Relaxed structures from a DFT study of the Si vacancy at the Si core of the 90° Shockley partial in SiC (F-43m)

They can include metastable forms and reference structures, such as a clean host or a free molecule. Learned potentials proposed many of the starting structures, and made any amorphous part.

The defect in the dipole's cell (C288Si287), relaxed in r2SCAN:
575
Lattice="15.0888 -15.1411 0.0158 16.9147 15.1411 -0.0209 0 0 12.3218" pbc="T T T"
C 12.058 -10.411 0.014
Si 13.841 -9.775 0.011
C 8.441 -7.877 0.023
C 13.823 -7.878 0.013
Si 15.61 -7.254 0.009
Si 10.234 -7.223 0.019
C 15.641 -5.362 0.013
C 20.929 -5.389 0.007
C 10.253 -5.295 0.021
Si 22.7 -4.789 0.023
Si 6.613 -4.67 0.014
Si 12.074 -4.692 0.025
Si 17.43 -4.737 0.007
C 22.751 -2.903 0.025
C 27.847 -2.913 0.008
C 6.551 -2.757 0.008
C 12.153 -2.794 0.04
C 17.53 -2.848 0.008
Si 2.878 -2.197 0.009
Si 14 -2.189 0.025
C 2.634 -0.31 0.025
C 14.224 -0.304 0.037
Si 0.826 0.322 0
Si 16.052 0.325 0.009
Si 6.109 0.386 0.022
C 16.264 2.212 0.005
C 27.273 2.16 0.007
Si 18.071 2.841 -0.001
Si 29.051 2.832 -0.005
Si 12.822 2.906 0
C 18.151 4.733 0.004
C 23.549 4.682 0.032
C 12.867 4.771 0.003
Si 25.352 5.334 0.008
Si 14.629 5.381 0.003
Si 19.949 5.355 0.008
C 9.343 7.244 -0.007
C 14.637 7.259 0.007
C 19.969 7.256 0.005
Si 11.106 7.856 0.018
Si 16.401 7.889 0.001
Si 21.76 7.894 0.011
C 11.083 9.718 0.047
C 16.364 9.777 -0.003
C 21.741 9.803 0
Si 12.829 10.359 0.006
Si 18.129 10.409 -0.006
C 18.034 12.299 -0.016
Si 14.474 12.91 -0.018
Si 23.544 2.756 0.067
Si 24.522 -2.323 0.171
Si 10.747 0.557 0.159
C 25.057 -0.499 0.607
C 8.907 0.728 0.677
C 26.593 -0.491 1.316
C 8.542 2.13 1.317
C 13.061 -12.933 1.547
Si 14.825 -12.295 1.548
C 14.744 -10.405 1.549
C 20.045 -10.382 1.526
Si 16.513 -9.774 1.545
C 16.494 -7.886 1.546
C 21.784 -7.9 1.534
Si 18.265 -7.256 1.543
Si 23.55 -7.298 1.547
C 18.292 -5.374 1.546
Si 20.067 -4.76 1.546
Si 9.342 -4.626 1.55
C 20.146 -2.875 1.543
C 9.355 -2.639 1.538
Si 16.683 -2.207 1.546
C 22.167 -0.385 1.491
C 16.912 -0.32 1.532
Si 18.745 0.308 1.502
Si 30.183 0.314 1.511
C 3.283 2.222 1.526
C 13.627 2.23 1.55
C 18.952 2.196 1.531
Si 20.79 2.801 1.536
Si 5.011 2.888 1.507
Si 15.412 2.85 1.546
Si 10.218 2.95 1.511
C 15.491 4.738 1.544
C 20.844 4.706 1.545
C 26.245 4.668 1.542
C 10.219 4.795 1.528
Si 6.713 5.377 1.496
Si 11.991 5.384 1.543
Si 17.271 5.367 1.543
C 17.289 7.258 1.543
Si 13.748 7.876 1.548
Si 19.069 7.888 1.543
C 13.714 9.753 1.549
C 19.038 9.784 1.537
Si 15.464 10.397 1.537
Si 20.817 10.424 1.538
C 15.374 12.283 1.524
Si 17.114 12.931 1.523
C 16.9 14.822 1.515
Si 11.133 -9.799 1.555
C 11.128 -7.879 1.555
Si 7.542 -7.23 1.563
Si 12.928 -7.247 1.554
C 23.543 -5.449 1.559
C 7.54 -5.293 1.557
C 12.958 -5.343 1.56
Si 25.292 -4.838 1.625
Si 14.766 -4.727 1.554
C 3.82 -2.821 1.553
C 14.864 -2.834 1.559
Si 21.921 -2.276 1.555
Si 26.966 -2.327 1.556
Si 5.598 -2.157 1.56
Si 11.268 -2.114 1.572
C 5.359 -0.273 1.588
C 11.551 -0.246 1.637
Si 3.505 0.337 1.556
Si 13.392 0.349 1.585
Si 26.272 2.728 1.554
Si 22.652 5.326 1.57
C 11.989 7.246 1.555
C 22.665 7.25 1.553
C 25.263 -2.994 1.716
C 24.384 2.107 1.659
Si 23.917 0.231 1.871
C 29.285 -0.334 3.011
Si 21.333 0.265 3.02
Si 27.406 0.266 2.964
C 5.876 2.295 3.042
Si 7.643 2.83 2.957
C 7.612 4.726 3.001
C 15.73 -12.927 3.085
Si 17.483 -12.291 3.084
C 12.053 -10.419 3.091
C 17.404 -10.407 3.082
Si 13.838 -9.78 3.088
Si 19.161 -9.771 3.072
C 8.439 -7.884 3.101
C 13.823 -7.884 3.091
C 19.137 -7.897 3.079
Si 15.608 -7.256 3.087
Si 20.902 -7.287 3.074
Si 10.232 -7.227 3.091
C 15.642 -5.365 3.09
C 20.905 -5.426 3.084
C 10.248 -5.295 3.087
Si 22.669 -4.85 3.092
Si 6.618 -4.681 3.102
Si 12.071 -4.692 3.098
Si 17.429 -4.738 3.086
C 22.674 -3.023 3.091
C 27.85 -2.9 3.103
C 6.564 -2.76 3.102
C 12.142 -2.791 3.109
C 17.527 -2.85 3.085
Si 2.871 -2.202 3.088
Si 8.416 -2.154 3.134
Si 14.001 -2.189 3.099
Si 19.319 -2.228 3.08
C 2.646 -0.312 3.079
C 14.242 -0.304 3.108
C 19.535 -0.339 3.058
Si 0.84 0.322 3.067
Si 16.07 0.324 3.083
Si 6.129 0.448 3.145
C 16.273 2.21 3.081
C 21.654 2.153 3.098
C 27.248 2.165 3.066
C 11.028 2.304 3.074
Si 18.077 2.837 3.076
Si 29.039 2.821 3.061
Si 12.795 2.88 3.087
C 18.153 4.73 3.081
C 23.545 4.679 3.131
C 12.852 4.754 3.086
Si 25.352 5.327 3.09
Si 9.349 5.389 3.065
Si 14.621 5.372 3.085
Si 19.951 5.35 3.085
C 9.34 7.245 3.078
C 14.631 7.252 3.087
C 19.969 7.253 3.083
Si 11.108 7.847 3.101
Si 16.397 7.885 3.083
Si 21.76 7.888 3.09
C 11.091 9.7 3.129
C 16.361 9.773 3.078
C 21.74 9.799 3.081
Si 12.827 10.36 3.095
Si 18.125 10.406 3.075
C 18.029 12.295 3.064
Si 14.468 12.919 3.056
Si 10.728 0.462 3.196
Si 23.532 2.755 3.188
Si 24.354 -2.349 3.269
C 23.84 -0.514 3.734
Si 8.38 0.329 4.103
C 22.298 -0.505 4.406
C 26.735 -0.379 4.549
C 8.475 2.261 4.515
C 13.047 -12.936 4.622
Si 14.82 -12.3 4.624
C 14.74 -10.408 4.628
C 20.048 -10.387 4.61
Si 11.151 -9.779 4.633
Si 16.511 -9.777 4.623
C 11.138 -7.87 4.63
C 16.49 -7.889 4.626
C 21.789 -7.907 4.605
Si 18.262 -7.26 4.619
Si 23.55 -7.29 4.633
Si 7.54 -7.241 4.645
Si 12.933 -7.244 4.63
C 18.285 -5.38 4.625
C 23.545 -5.433 4.643
C 7.54 -5.316 4.64
C 12.964 -5.345 4.631
Si 20.06 -4.774 4.622
Si 9.356 -4.675 4.641
Si 14.769 -4.727 4.63
C 20.131 -2.898 4.623
C 3.802 -2.839 4.63
C 14.871 -2.836 4.631
Si 21.902 -2.332 4.613
Si 26.96 -2.271 4.633
Si 5.568 -2.173 4.634
Si 16.686 -2.205 4.625
C 5.252 -0.294 4.628
C 16.915 -0.319 4.62
Si 3.475 0.331 4.619
Si 18.726 0.312 4.603
Si 30.163 0.311 4.57
C 3.284 2.221 4.604
C 13.635 2.227 4.627
C 18.941 2.201 4.619
Si 15.419 2.849 4.622
Si 20.77 2.815 4.623
Si 26.342 2.807 4.639
Si 5.018 2.882 4.593
Si 10.199 2.929 4.607
C 15.493 4.737 4.624
C 20.836 4.715 4.63
C 26.28 4.712 4.625
C 10.22 4.786 4.611
Si 6.721 5.361 4.563
Si 11.988 5.381 4.629
Si 17.273 5.364 4.622
C 11.989 7.245 4.64
C 17.288 7.255 4.622
C 22.66 7.25 4.635
Si 13.75 7.873 4.629
Si 19.067 7.882 4.623
C 13.718 9.747 4.629
C 19.033 9.776 4.617
Si 15.464 10.399 4.617
Si 20.81 10.411 4.619
C 15.373 12.289 4.603
Si 17.115 12.932 4.602
C 16.902 14.825 4.58
Si 25.301 -4.826 4.684
C 25.278 -2.974 4.741
C 9.384 -2.753 4.653
Si 11.278 -2.142 4.665
C 11.565 -0.257 4.715
Si 13.415 0.344 4.657
C 24.558 2.141 4.743
Si 22.645 5.334 4.653
Si 24.988 0.259 4.955
C 7.892 -0.306 5.917
Si 19.162 -9.755 6.145
Si 20.914 -7.269 6.149
Si 8.325 -2.151 6.126
C 19.619 -0.341 6.105
C 29.369 -0.336 6.126
Si 21.504 0.257 6.051
Si 27.572 0.265 6.082
Si 6.122 0.35 6.133
C 5.897 2.24 6.123
C 21.686 2.154 6.14
Si 7.613 2.903 6.058
C 7.593 4.769 6.105
Si 9.347 5.393 6.144
C 18.035 12.3 6.147
Si 14.475 12.911 6.144
C 15.726 -12.927 6.163
Si 17.479 -12.291 6.158
C 12.057 -10.412 6.174
C 17.406 -10.402 6.159
Si 13.84 -9.775 6.171
C 8.441 -7.886 6.185
C 13.822 -7.879 6.173
C 19.143 -7.879 6.155
Si 15.608 -7.253 6.169
Si 10.239 -7.243 6.175
C 15.639 -5.361 6.173
C 20.929 -5.391 6.162
C 10.267 -5.334 6.168
Si 22.7 -4.79 6.182
Si 6.599 -4.704 6.18
Si 12.082 -4.711 6.174
Si 17.428 -4.735 6.166
C 22.75 -2.903 6.186
C 27.848 -2.912 6.169
C 6.527 -2.815 6.173
C 12.18 -2.817 6.175
C 17.528 -2.845 6.166
Si 2.88 -2.2 6.172
Si 14.021 -2.192 6.173
Si 19.329 -2.225 6.155
C 2.655 -0.31 6.169
C 14.283 -0.309 6.173
Si 0.837 0.322 6.153
Si 16.08 0.324 6.158
C 16.275 2.212 6.163
C 27.273 2.16 6.168
C 11.082 2.36 6.156
Si 18.076 2.841 6.159
Si 23.543 2.753 6.229
Si 29.051 2.832 6.155
Si 12.829 2.908 6.166
C 18.152 4.732 6.164
C 23.548 4.679 6.193
C 12.872 4.773 6.168
Si 25.351 5.328 6.17
Si 14.632 5.383 6.166
Si 19.948 5.352 6.169
C 9.342 7.246 6.157
C 14.638 7.26 6.168
C 19.965 7.25 6.166
Si 11.105 7.857 6.181
Si 16.402 7.89 6.163
Si 21.754 7.882 6.172
C 11.082 9.719 6.209
C 16.365 9.778 6.159
C 21.729 9.783 6.162
Si 12.829 10.359 6.168
Si 18.128 10.41 6.156
Si 24.521 -2.323 6.332
Si 10.927 0.515 6.318
C 25.055 -0.498 6.768
Si 8.829 0.506 7.306
C 26.592 -0.49 7.477
C 9.411 -2.743 7.638
C 8.458 2.318 7.6
Si 6.706 5.395 7.645
C 13.063 -12.932 7.707
Si 14.828 -12.295 7.707
C 14.745 -10.404 7.709
C 20.042 -10.374 7.676
Si 11.133 -9.801 7.718
Si 16.515 -9.774 7.703
C 11.129 -7.883 7.719
C 16.494 -7.885 7.706
C 21.781 -7.888 7.687
Si 18.266 -7.256 7.7
Si 23.548 -7.291 7.707
Si 7.544 -7.234 7.726
Si 12.928 -7.248 7.717
C 18.29 -5.373 7.705
C 23.543 -5.443 7.719
C 7.549 -5.302 7.717
C 12.959 -5.344 7.722
Si 20.067 -4.761 7.704
Si 9.366 -4.665 7.688
Si 14.765 -4.725 7.716
C 20.144 -2.874 7.703
C 3.831 -2.815 7.717
C 14.866 -2.831 7.722
Si 21.919 -2.275 7.716
Si 26.966 -2.326 7.717
Si 16.685 -2.204 7.708
Si 5.618 -2.148 7.726
Si 11.331 -2.147 7.707
C 22.164 -0.384 7.653
C 5.373 -0.26 7.738
C 16.92 -0.317 7.698
Si 3.512 0.341 7.705
Si 13.494 0.333 7.733
Si 18.748 0.309 7.666
Si 30.188 0.315 7.67
C 3.276 2.224 7.681
C 13.65 2.225 7.707
C 18.956 2.197 7.694
Si 26.272 2.728 7.715
Si 20.791 2.802 7.698
Si 4.999 2.896 7.654
Si 15.425 2.853 7.706
Si 10.204 2.953 7.68
C 15.497 4.74 7.706
C 20.845 4.707 7.707
C 26.245 4.667 7.705
C 10.224 4.802 7.695
Si 22.653 5.326 7.732
Si 11.992 5.387 7.705
Si 17.276 5.369 7.704
C 11.991 7.25 7.717
C 22.666 7.249 7.715
C 17.292 7.261 7.704
Si 13.75 7.878 7.709
Si 19.072 7.891 7.704
C 13.716 9.755 7.711
C 19.043 9.787 7.699
Si 15.466 10.399 7.699
Si 20.823 10.429 7.7
C 15.376 12.285 7.686
Si 17.117 12.933 7.684
C 16.91 14.825 7.672
Si 25.292 -4.835 7.787
C 11.756 -0.296 7.769
C 24.383 2.107 7.82
C 25.263 -2.992 7.877
Si 23.915 0.232 8.032
C 9.092 -0.277 9.031
Si 27.408 0.268 9.124
Si 7.583 2.956 9.136
C 15.729 -12.926 9.246
Si 17.48 -12.29 9.244
C 17.405 -10.405 9.242
Si 19.16 -9.765 9.23
C 19.137 -7.893 9.238
Si 15.609 -7.254 9.249
Si 20.901 -7.281 9.234
C 20.905 -5.422 9.244
Si 17.428 -4.737 9.248
C 17.524 -2.848 9.25
Si 2.879 -2.197 9.249
Si 19.318 -2.228 9.243
Si 8.598 -2.1 9.201
C 2.656 -0.305 9.24
C 19.533 -0.338 9.225
C 29.289 -0.332 9.17
Si 0.845 0.324 9.227
Si 21.332 0.266 9.184
C 11.018 2.246 9.216
C 16.281 2.213 9.245
C 27.25 2.166 9.227
C 5.831 2.351 9.21
Si 18.082 2.84 9.239
Si 29.041 2.823 9.223
Si 12.791 2.862 9.238
C 12.849 4.742 9.243
C 18.158 4.735 9.242
C 7.585 4.807 9.183
Si 9.346 5.406 9.226
Si 14.62 5.367 9.244
Si 19.956 5.357 9.246
C 14.631 7.249 9.247
C 9.341 7.258 9.239
C 19.977 7.264 9.244
Si 16.398 7.886 9.244
Si 21.772 7.905 9.25
C 16.363 9.774 9.239
C 21.764 9.829 9.24
Si 18.129 10.409 9.237
C 18.034 12.299 9.226
Si 14.469 12.92 9.217
C 12.054 -10.417 9.255
Si 13.839 -9.778 9.251
C 8.441 -7.882 9.265
C 13.823 -7.881 9.255
Si 10.234 -7.224 9.258
C 15.64 -5.363 9.254
C 10.251 -5.295 9.254
Si 22.669 -4.846 9.253
Si 12.073 -4.693 9.266
Si 6.653 -4.637 9.259
C 22.673 -3.02 9.252
C 27.851 -2.898 9.264
C 12.152 -2.792 9.283
C 6.649 -2.671 9.254
Si 14.008 -2.184 9.268
C 14.27 -0.3 9.297
Si 16.084 0.326 9.261
Si 10.852 0.356 9.26
Si 6.029 0.501 9.348
C 21.654 2.155 9.261
Si 23.532 2.757 9.35
C 23.546 4.681 9.294
Si 25.353 5.33 9.253
Si 11.109 7.853 9.262
C 11.092 9.705 9.29
Si 12.829 10.363 9.256
Si 24.354 -2.347 9.43
C 23.84 -0.513 9.896
Si 8.112 0.536 10.365
C 22.298 -0.504 10.568
C 26.736 -0.378 10.709
Si 30.164 0.312 10.73
C 8.444 2.339 10.655
Si 10.197 2.916 10.747
Si 6.708 5.395 10.741
C 16.903 14.826 10.74
C 13.048 -12.936 10.784
Si 14.82 -12.3 10.787
C 14.741 -10.408 10.79
C 20.039 -10.366 10.781
Si 11.151 -9.774 10.797
Si 16.512 -9.776 10.785
C 11.137 -7.861 10.798
C 16.492 -7.889 10.788
C 21.784 -7.885 10.777
Si 18.263 -7.26 10.782
Si 23.55 -7.282 10.795
Si 7.543 -7.227 10.804
Si 12.932 -7.238 10.797
C 18.287 -5.38 10.787
C 23.545 -5.428 10.805
C 7.548 -5.293 10.802
C 12.961 -5.338 10.803
Si 20.061 -4.774 10.785
Si 25.301 -4.824 10.845
Si 14.767 -4.724 10.797
Si 9.355 -4.641 10.806
C 20.131 -2.898 10.785
C 3.819 -2.827 10.786
C 14.866 -2.833 10.805
C 9.389 -2.709 10.817
Si 21.903 -2.332 10.775
Si 26.961 -2.27 10.794
Si 16.683 -2.205 10.794
Si 5.589 -2.137 10.787
Si 11.27 -2.132 10.838
C 5.213 -0.275 10.844
C 16.911 -0.318 10.799
Si 3.452 0.334 10.806
Si 18.725 0.312 10.773
Si 13.387 0.353 10.832
C 3.269 2.226 10.775
C 13.631 2.229 10.785
C 18.941 2.203 10.783
Si 15.417 2.849 10.782
Si 20.771 2.817 10.786
Si 26.343 2.809 10.801
Si 4.991 2.909 10.766
C 15.492 4.737 10.784
C 20.838 4.719 10.791
C 26.281 4.714 10.787
C 10.221 4.778 10.761
Si 22.647 5.341 10.814
Si 11.987 5.378 10.784
Si 17.274 5.366 10.783
C 11.99 7.243 10.798
C 17.291 7.258 10.783
C 22.665 7.261 10.796
Si 13.75 7.872 10.788
Si 19.072 7.888 10.783
C 13.718 9.747 10.789
C 19.041 9.783 10.777
Si 15.465 10.4 10.778
Si 20.82 10.426 10.777
C 15.374 12.29 10.763
Si 17.116 12.933 10.762
C 25.278 -2.972 10.902
C 11.501 -0.242 10.897
C 24.56 2.143 10.904
Si 24.989 0.26 11.115
C 7.956 -0.13 12.199
Si 21.505 0.257 12.213
Si 27.572 0.265 12.243
Si 7.611 2.923 12.217
C 15.722 -12.927 12.329
Si 17.474 -12.289 12.328
C 17.404 -10.401 12.326
Si 19.159 -9.752 12.319
C 19.143 -7.877 12.323
Si 20.912 -7.265 12.321
Si 19.33 -2.226 12.318
Si 8.343 -2.048 12.309
C 19.622 -0.342 12.269
C 29.368 -0.336 12.286
C 21.687 2.155 12.302
C 5.891 2.266 12.29
C 11.077 2.359 12.308
C 7.593 4.779 12.275
Si 9.351 5.39 12.3
